First-principles data

Formula	Space group	Case	Functional	Result
SrAl2As2	R-3m	temperature: 300, grain: 50	Boltzmann equation in PET-MAD, on a structure that the potential relaxed and DFT didn't	share of the lattice thermal conductivity that is tunnelling between modes at 300 K by the Boltzmann equation in a learned potential 1 %; share of the heat-carrying phonons' scattering that is by four-phonon collisions at 300 K by the Boltzmann equation in a learned potential 8 %; free path beyond which half of the heat is carried at 300 K by the Boltzmann equation in a learned potential 43.6 nm; mean lattice thermal conductivity in grains of 50 nm at 300 K by the Boltzmann equation in a learned potential 6.33 W/(m K)
Na3CuGe4	Pmmn	temperature: 300	Boltzmann equation in PET-MAD, on a structure that the potential relaxed and DFT didn't	share of the lattice thermal conductivity that is tunnelling between modes at 300 K by the Boltzmann equation in a learned potential 12 %; share of the heat-carrying phonons' scattering that is by four-phonon collisions at 300 K by the Boltzmann equation in a learned potential 11 %; free path beyond which half of the heat is carried at 300 K by the Boltzmann equation in a learned potential 11.7 nm
CaHfAs2	R-3m, no. 166	temperature: 300, grain: 50	Boltzmann equation in PET-MAD, on a structure that the potential relaxed and DFT didn't	share of the lattice thermal conductivity that is tunnelling between modes at 300 K by the Boltzmann equation in a learned potential 2 %; share of the heat-carrying phonons' scattering that is by four-phonon collisions at 300 K by the Boltzmann equation in a learned potential 8 %; free path beyond which half of the heat is carried at 300 K by the Boltzmann equation in a learned potential 26.6 nm; mean lattice thermal conductivity in grains of 50 nm at 300 K by the Boltzmann equation in a learned potential 3.04 W/(m K)
HfPtGe	F-43m, no. 216	temperature: 300	Boltzmann equation in PET-MAD, on a structure that the potential relaxed and DFT didn't	share of the lattice thermal conductivity that is tunnelling between modes at 300 K by the Boltzmann equation in a learned potential 1 %; share of the heat-carrying phonons' scattering that is by four-phonon collisions at 300 K by the Boltzmann equation in a learned potential 4 %; free path beyond which half of the heat is carried at 300 K by the Boltzmann equation in a learned potential 114.3 nm
PtAlF7	Imma, no. 74	temperature: 300	Boltzmann equation in PET-MAD, on a structure that the potential relaxed and DFT didn't	share of the lattice thermal conductivity that is tunnelling between modes at 300 K by the Boltzmann equation in a learned potential 14 %; share of the heat-carrying phonons' scattering that is by four-phonon collisions at 300 K by the Boltzmann equation in a learned potential 13 %; free path beyond which half of the heat is carried at 300 K by the Boltzmann equation in a learned potential 16.6 nm
Cs3TaO8	I-42m, no. 121	temperature: 300	Boltzmann equation in PET-MAD, on a structure that the potential relaxed and DFT didn't	share of the lattice thermal conductivity that is tunnelling between modes at 300 K by the Boltzmann equation in a learned potential 21 %; share of the heat-carrying phonons' scattering that is by four-phonon collisions at 300 K by the Boltzmann equation in a learned potential 14 %; free path beyond which half of the heat is carried at 300 K by the Boltzmann equation in a learned potential 7.6 nm
CaMgPt2O6	C2/m, no. 12	temperature: 300	Boltzmann equation in PET-MAD, on a structure that the potential relaxed and DFT didn't	share of the lattice thermal conductivity that is tunnelling between modes at 300 K by the Boltzmann equation in a learned potential 1 %; share of the heat-carrying phonons' scattering that is by four-phonon collisions at 300 K by the Boltzmann equation in a learned potential 5 %; free path beyond which half of the heat is carried at 300 K by the Boltzmann equation in a learned potential 49.5 nm
RbZnSb2	P21/c	temperature: 300	Boltzmann equation in PET-MAD, on a structure that the potential relaxed and DFT didn't	share of the lattice thermal conductivity that is tunnelling between modes at 300 K by the Boltzmann equation in a learned potential 22 %; share of the heat-carrying phonons' scattering that is by four-phonon collisions at 300 K by the Boltzmann equation in a learned potential 14 %; free path beyond which half of the heat is carried at 300 K by the Boltzmann equation in a learned potential 13.2 nm
Ba2MgWO6	Fm-3m	temperature: 300	Boltzmann equation in PET-OMAD, on a structure that the potential relaxed and DFT didn't	share of the lattice thermal conductivity that is tunnelling between modes at 300 K by the Boltzmann equation in a learned potential 5 %; share of the heat-carrying phonons' scattering that is by four-phonon collisions at 300 K by the Boltzmann equation in a learned potential 9 %; free path beyond which half of the heat is carried at 300 K by the Boltzmann equation in a learned potential 28.4 nm
TaRuSb	F-43m, no. 216	temperature: 300	Boltzmann equation in PET-MAD, on a structure that the potential relaxed and DFT didn't	share of the lattice thermal conductivity that is tunnelling between modes at 300 K by the Boltzmann equation in a learned potential 1 %; share of the heat-carrying phonons' scattering that is by four-phonon collisions at 300 K by the Boltzmann equation in a learned potential 3 %; free path beyond which half of the heat is carried at 300 K by the Boltzmann equation in a learned potential 36.6 nm
Sm2ONBr	P-3m1, no. 164	temperature: 300	Boltzmann equation in PET-OMat, on a structure that the potential relaxed and DFT didn't	share of the lattice thermal conductivity that is tunnelling between modes at 300 K by the Boltzmann equation in a learned potential 2 %; share of the heat-carrying phonons' scattering that is by four-phonon collisions at 300 K by the Boltzmann equation in a learned potential 15 %; free path beyond which half of the heat is carried at 300 K by the Boltzmann equation in a learned potential 27.2 nm
ZnAc2SnO6	P2_1/c, no. 14	temperature: 300	Boltzmann equation in PET-MAD, on a structure that the potential relaxed and DFT didn't	share of the lattice thermal conductivity that is tunnelling between modes at 300 K by the Boltzmann equation in a learned potential 24 %; share of the heat-carrying phonons' scattering that is by four-phonon collisions at 300 K by the Boltzmann equation in a learned potential 8 %; free path beyond which half of the heat is carried at 300 K by the Boltzmann equation in a learned potential 14.4 nm
RaNiO3	P6_3/mmc, no. 194	temperature: 300	Boltzmann equation in PET-MAD, on a structure that the potential relaxed and DFT didn't	share of the lattice thermal conductivity that is tunnelling between modes at 300 K by the Boltzmann equation in a learned potential 2 %; share of the heat-carrying phonons' scattering that is by four-phonon collisions at 300 K by the Boltzmann equation in a learned potential 11 %; free path beyond which half of the heat is carried at 300 K by the Boltzmann equation in a learned potential 25.8 nm
NaZn2ScS4	P-3m1, no. 164	temperature: 300	Boltzmann equation in PET-MAD, on a structure that the potential relaxed and DFT didn't	share of the lattice thermal conductivity that is tunnelling between modes at 300 K by the Boltzmann equation in a learned potential 3 %; share of the heat-carrying phonons' scattering that is by four-phonon collisions at 300 K by the Boltzmann equation in a learned potential 7 %; free path beyond which half of the heat is carried at 300 K by the Boltzmann equation in a learned potential 21.8 nm
CdBeF4	I4_1/a, no. 88	temperature: 300	Boltzmann equation in PET-MAD, on a structure that the potential relaxed and DFT didn't	share of the lattice thermal conductivity that is tunnelling between modes at 300 K by the Boltzmann equation in a learned potential 10 %; share of the heat-carrying phonons' scattering that is by four-phonon collisions at 300 K by the Boltzmann equation in a learned potential 8 %; free path beyond which half of the heat is carried at 300 K by the Boltzmann equation in a learned potential 13.0 nm
LaHoO2Te	P4/nmm, no. 129	temperature: 300	Boltzmann equation in PET-OMat, on a structure that the potential relaxed and DFT didn't	share of the lattice thermal conductivity that is tunnelling between modes at 300 K by the Boltzmann equation in a learned potential 2 %; share of the heat-carrying phonons' scattering that is by four-phonon collisions at 300 K by the Boltzmann equation in a learned potential 7 %; free path beyond which half of the heat is carried at 300 K by the Boltzmann equation in a learned potential 19.1 nm
Na2SiP2	Ibam, no. 72	temperature: 300	Boltzmann equation in PET-MAD, on a structure that the potential relaxed and DFT didn't	share of the lattice thermal conductivity that is tunnelling between modes at 300 K by the Boltzmann equation in a learned potential 12 %; share of the heat-carrying phonons' scattering that is by four-phonon collisions at 300 K by the Boltzmann equation in a learned potential 15 %; free path beyond which half of the heat is carried at 300 K by the Boltzmann equation in a learned potential 5.1 nm
PbMg(CO3)2	R-3, no. 148	temperature: 300	Boltzmann equation in PET-OMat, on a structure that the potential relaxed and DFT didn't	share of the lattice thermal conductivity that is tunnelling between modes at 300 K by the Boltzmann equation in a learned potential 19 %; share of the heat-carrying phonons' scattering that is by four-phonon collisions at 300 K by the Boltzmann equation in a learned potential 20 %; free path beyond which half of the heat is carried at 300 K by the Boltzmann equation in a learned potential 8.5 nm
LaPaN2Se	I4mm, no. 107	temperature: 300	Boltzmann equation in PET-MAD, on a structure that the potential relaxed and DFT didn't	share of the lattice thermal conductivity that is tunnelling between modes at 300 K by the Boltzmann equation in a learned potential 2 %; share of the heat-carrying phonons' scattering that is by four-phonon collisions at 300 K by the Boltzmann equation in a learned potential 11 %; free path beyond which half of the heat is carried at 300 K by the Boltzmann equation in a learned potential 10.6 nm
Ca2CdBr6	P-31m, no. 162	temperature: 300	Boltzmann equation in PET-MAD, on a structure that the potential relaxed and DFT didn't	share of the lattice thermal conductivity that is tunnelling between modes at 300 K by the Boltzmann equation in a learned potential 18 %; share of the heat-carrying phonons' scattering that is by four-phonon collisions at 300 K by the Boltzmann equation in a learned potential 13 %; free path beyond which half of the heat is carried at 300 K by the Boltzmann equation in a learned potential 9.0 nm
CsZnSb	P2_1/c, no. 14	temperature: 300	Boltzmann equation in PET-MAD, on a structure that the potential relaxed and DFT didn't	share of the lattice thermal conductivity that is tunnelling between modes at 300 K by the Boltzmann equation in a learned potential 9 %; share of the heat-carrying phonons' scattering that is by four-phonon collisions at 300 K by the Boltzmann equation in a learned potential 13 %; free path beyond which half of the heat is carried at 300 K by the Boltzmann equation in a learned potential 19.9 nm
In2Se3	Cc, no. 9	temperature: 300	Boltzmann equation in PET-MAD, on a structure that the potential relaxed and DFT didn't	share of the lattice thermal conductivity that is tunnelling between modes at 300 K by the Boltzmann equation in a learned potential 7 %; share of the heat-carrying phonons' scattering that is by four-phonon collisions at 300 K by the Boltzmann equation in a learned potential 9 %; free path beyond which half of the heat is carried at 300 K by the Boltzmann equation in a learned potential 51.6 nm
RaIF	P4/nmm, no. 129	temperature: 300	Boltzmann equation in PET-MAD, on a structure that the potential relaxed and DFT didn't	share of the lattice thermal conductivity that is tunnelling between modes at 300 K by the Boltzmann equation in a learned potential 10 %; share of the heat-carrying phonons' scattering that is by four-phonon collisions at 300 K by the Boltzmann equation in a learned potential 25 %; free path beyond which half of the heat is carried at 300 K by the Boltzmann equation in a learned potential 6.5 nm
PdHfSe2S2	P-3m1, no. 164	temperature: 300	Boltzmann equation in PET-MAD, on a structure that the potential relaxed and DFT didn't	share of the lattice thermal conductivity that is tunnelling between modes at 300 K by the Boltzmann equation in a learned potential 0.0 %; share of the heat-carrying phonons' scattering that is by four-phonon collisions at 300 K by the Boltzmann equation in a learned potential 8 %; free path beyond which half of the heat is carried at 300 K by the Boltzmann equation in a learned potential 72.9 nm